DFT results

Crystal  Symmetry  Method  Result  measured
MoRh₂  Pnma  r²SCAN  crystal density 11.76 g/cc; decomposition energy (negative if stable) -18 meV atom⁻¹; cohesive energy per atom 5.76 eV atom⁻¹; density of states at the Fermi level 0.62 per eV per atom  -
Tc₅Co  Cmmm  r²SCAN  crystal density 11.13 g/cc; decomposition energy (negative if stable) 91 meV atom⁻¹; cohesive energy per atom 5.91 eV atom⁻¹; density of states at the Fermi level 0.96 per eV per atom  -
Cs₇YbHg₄Ge₄Te₁₆  P1  HSEsol  crystal density 6.04 g/cc; decomposition energy (negative if stable) 49 meV atom⁻¹  -
ZnAs2  P21/c  r²SCAN  crystal density 5.12 g/cc; decomposition energy (negative if stable) -92 meV atom⁻¹; cohesive energy per atom 2.62 eV atom⁻¹  density 5.08 g/cm³
BaZnBi2  I4/mmm  r²SCAN  crystal density 7.96 g/cc; decomposition energy (negative if stable) 1 meV atom⁻¹; cohesive energy per atom 2.63 eV atom⁻¹; density of states at the Fermi level 0.15 per eV per atom  density 7.98 g/cm³ (SrZnBi2 type, single crystal, X-ray density, X-ray diffraction)
ThFe₄Co  P6̄m2  r²SCAN  crystal density 9.39 g/cc; decomposition energy (negative if stable) 64 meV atom⁻¹; cohesive energy per atom 4.91 eV atom⁻¹; density of states at the Fermi level 0.63 per eV per atom  -
Ti4SiN2  P63/mmc  r²SCAN  crystal density 4.75 g/cc; decomposition energy (negative if stable) 153 meV atom⁻¹; cohesive energy per atom 6.04 eV atom⁻¹; density of states at the Fermi level 0.49 per eV per atom  -
CsC₂N₅  C2/c  r²SCAN  crystal density 2.72 g/cc; decomposition energy (negative if stable) 247 meV atom⁻¹; cohesive energy per atom 4.92 eV atom⁻¹  -
CuMg26Se27  Fm-3m  B3LYP  crystal density 4.13 g/cc; decomposition energy (negative if stable) 144 meV atom⁻¹  -
MnN  F4̄3m  r²SCAN  crystal density 5.21 g/cc; decomposition energy (negative if stable) 152 meV atom⁻¹; cohesive energy per atom 4.44 eV atom⁻¹; density of states at the Fermi level 0.69 per eV per atom  -
Ag₂ZnSnTe₄  I4̄  r²SCAN  crystal density 5.87 g/cc; decomposition energy (negative if stable) -11 meV atom⁻¹; cohesive energy per atom 2.72 eV atom⁻¹  -
Nb₄BeC₂  Cmcm  r²SCAN  crystal density 7.31 g/cc; decomposition energy (negative if stable) -3 meV atom⁻¹; cohesive energy per atom 6.92 eV atom⁻¹; density of states at the Fermi level 0.35 per eV per atom  -
Pb₂Sb₂Te₅  P3̄m1  r²SCAN+rVV10  crystal density 7.17 g/cc; decomposition energy (negative if stable) 10 meV atom⁻¹; cohesive energy per atom 2.98 eV atom⁻¹  -
Ag₆Au₇  R3̄m  r²SCAN  crystal density 13.92 g/cc; decomposition energy (negative if stable) 86 meV atom⁻¹; cohesive energy per atom 3.16 eV atom⁻¹; density of states at the Fermi level 0.25 per eV per atom  -
Mn16Rh15AgSi16  Cm  r²SCAN  crystal density 7.37 g/cc; decomposition energy (negative if stable) 22 meV atom⁻¹; cohesive energy per atom 5.06 eV atom⁻¹; density of states at the Fermi level 0.28 per eV per atom  -
Ag₅CdCl₈  I4̄  r²SCAN+rVV10  crystal density 5.09 g/cc; decomposition energy (negative if stable) 29 meV atom⁻¹; cohesive energy per atom 2.78 eV atom⁻¹; density of states at the Fermi level 0.54 per eV per atom  -